trigonal Mg3Sb2 by HSEsol -> theoretical band gap 0.60 eV [measured: band gap = 0.8 eV]